We ran HSE06@PBE on Cd2SnZnO4 (space group Pmm2, no. 25) (uniaxially strained by -1.5% along [001]) and found that its calculated band gap is 1.4 eV.